Formula & Case & Functional & Remark & Minimum segregation energy over all sites, relative to a substitutional site in bulk NiSi$_2$ (negative if bound) [eV] \\
\hline
P substituting for Ni at the Σ5 (310)[001] symmetric tilt grain boundary in fluorite NiSi$_2$ & area per solute atom of 0.92 nm² & RPBE & not checked against measurements & -1.44 \\